Calculated properties

compound  symmetry  system  theory  remark  result  experiment
H on O's site in a stack of amorphous Al2O3 between TiN(001) electrodes  -  1.9 Å from the electrode's outer plane at interface 1, at a site bonded to 3 Al + 1 Ti, 8.6×10¹³ per cm²  DFT-r2SCAN  one site in one model; includes another atom's leaving its site  number of electrons donated to the metal gate by the defect, Bader partitioning 0.78; shortest bond length of the H atom, to Al 1.75 Å; net atomic charge of H from Bader analysis -0.81 e  -
BHCl* → BH* + Cl* on Mo(110)  -  -  harmonic transition-state theory on RPBE//rev-vdW-DF2  -  log10 k_fwd (s⁻¹) at 200 °C 7.9; log10 k_fwd (s⁻¹) at 300 °C 8.7; log10 k_fwd (s⁻¹) at 400 °C 9.3; log10 of the reverse rate constant in s⁻¹ at 300 °C, per site at unit coverages 3.5  -
ZnO(0001) (wurtzite, hydroxylated, 5.6 bridging OH/nm²)  -  O atom (bonded to H and C, and to Zn of the surface; donating an H bond to O) of intact adsorbed MeOH, coverage 0.92 per nm²  r2SCAN+rVV10  the slab has an unscreened polarization field; a bond of the surface opens  r(O-H) 1.06 Å; r(O-C) 1.42 Å; O(adsorbate)-Zn(surface) bond distance 2.04 Å; d(H···O) of the donated H-bond 1.42 Å; Δz above the uppermost heavy atom of the adsorbate-free surface 0.7 Å  -
glassy In2O3  -  In atom (bonded to 6 O; 3.55 Å from the defect) at an O vacancy holding one H (charge -1; as H on metal; the missing O was bonded to 3 In; nearest metals In at 1.8 Å, In at 1.9 Å, In at 2.2 Å, In at 3.5 Å and In at 3.5 Å)  HSE06 on r2SCAN geometries  such values missed their lab check, which had only other elements; a learned potential made the glass; it may ionize in a larger cell; metals trap two of the electrons, and in HSE06 such forms are almost never as stable as charge +1  ¹¹⁵In NQCC (C_Q) 211 MHz  -
perovskite CaZrO3  -  (001) film at +3% biaxial strain, space group Cc  DD-PBE0 on r2SCAN+rVV10 geometries  not checked against measurements  calculated Eg 6.4 eV  -
cubic Ta  Im-3m, No. 229  Cu solute–vacancy exchange jump into a neighboring Ta site, 2.86 Å jump with fractional vector 0.5, 0.5, 0.5  r2SCAN + a wind-force scattering model  this method missed its lab check; its sign is often wrong in transition metals  K (= Z*w·ρ, j ∥ jump direction, negative along the electron flow) 57 μΩ cm  -
the reaction CH3CH2OH* → CH2CH2OH* + H* on Co(0001)  -  -  rev-vdW-DF2  not checked against measurements  reaction energy at infinite separation of the adsorbed species 0.11 eV  -
hexagonal Sc5Ge3  P63/mcm, No. 193  -  DFT-r2SCAN  -  a-axis lattice constant 7.936 Å; c-axis lattice parameter 5.903 Å  a = 7.94, c = 5.88 Å (hexagonal)
glassy InGaZnO4  -  O atom (bonded to 1 In and 2 Ga; 3.95 Å from the defect) at interstitial H (charge +1; as a hydroxyl; nearest metals Ga at 2.5 Å, In at 2.6 Å, In at 2.7 Å, In at 2.9 Å and Ga at 2.9 Å)  DFT-r2SCAN  such values missed their lab check; a learned potential made the glass; includes a lasting rearrangement of the glass  ¹⁷O QCC (C_Q) 4.46 MHz; EFG asymmetry parameter η 0.47  -
orthorhombic TiSi2  Cmcm, No. 63  paired Ti and Si vacancies  RPBE + transition-state theory with r2SCAN vibrations  the same calculation in r2SCAN missed its lab check on diffusion in compounds; a lower path may exist  log₁₀ of the defect's own diffusivity parallel to b (cm²/s, not multiplied by defect concentration) at 300 °C -24.7  -
the gas-phase dissociation AgCl(N2)⁻ (in loosely held pieces) → Ag(N2) + Cl⁻  -  -  ωB97M-V//ωB97X-D3(BJ)  not checked against measurements; a ligand is only loosely held, with no true bond  energy of dissociation at 0 K 1.21 eV  -
gas-phase ligand-exchange reaction MoCl5 + AlH(CH3)2 → MoHCl4 + Al(CH3)2Cl  -  -  ωB97X-D3(BJ)  -  ΔrS(298 K, 1 bar) 13.6 J/(mol K); ZPE correction to ΔH_rxn 5.0 kJ/mol  -